Simulation summary

Q: What does DFT-PBE give for HfTi3AlN3 (P-6m2) (uniaxial strain ε = -2% along [11-20])?
A: The average DOS within approximately ±0.4 eV of the Fermi level is 0.269 states/eV per atom.